Formula & Symmetry & Case & Functional & Remark & Result \\
\hline
SrSbS$_{2}$I (010) & P2$_{1}$/m & 13.1 Å film & r²SCAN & doubtful: it includes the strain energy of another functional's geometry & surface energy 0.3 J/m² \\
Sn$_{4}$Au$_{3}$Sr$_{2}$Ge & C222 & silver atom occupying a gold lattice site (Ag$_\text{Au}$) (5-fold site), 1 in 9 & HSE & - & substitution energy 0.6 eV \\
SnZn$_{2}$Mg$_{3}$ & P4/mmm & - & r²SCAN & doubtful & density of states within about 0.4 eV of the Fermi level 0.292 states/eV per atom \\
Sn$_{3}$Ge$_{9}$Si$_{2}$ & P1 & neutral vacant germanium site (Va$_\text{Ge}$) (site 4 of 9), 28-atom cell, from the pure elements & PET-MAD-S 1.6 (machine-learned potential) & - & formation energy 2.1 eV \\